Calculations on the Si–Te complex (Si_Al–Te_As) in AlAs (aluminium arsenide) (charge 0, atom: Te with 3 Al at 2.63 to 2.64 Å, part of the defect) with PBEsol ΔSCF on r²SCAN geometries (remark: such values missed their lab check, which had only other elements; one k-point can split like atoms by about 0.3 eV) yield a Te 3d core-level shift with respect to Te_As in the +1 charge state of -0.85 eV.